Task: estimate the r2SCAN+rVV10 result for the etch step (*Ge)(*GeF)GeF2 + H(g) → (*GeF)GeHF2 + *Ge• (H• breaking the Ge-Ge back bond; once the site has reacted with 1 F2) on Ge(110) whose top-layer Ge atoms each carry one F (1.36 nm² surface cell).
Answer: equilibrium length of the newly formed Ge-H bond in the optimized product structure 1.51 Å